Simulation summary

compound, case, theory, remark, A_iso(¹⁷⁷Hf) [MHz], ¹⁷⁷Hf anisotropic hyperfine parameter b (A∥ = a + 2b) [MHz]
monoclinic hafnium oxide, "tin–oxygen complex (Sn(Hf)–O(i)), charge -1, spin 1/2, about C1 symmetry, nucleus: Hf with 8 O at 2.06 to 2.32 Å, 2.1 Å from the atom with the most spin", HSE06, this charge is never the stable one; the isotropic part lacks core polarization, -26.6, -0.59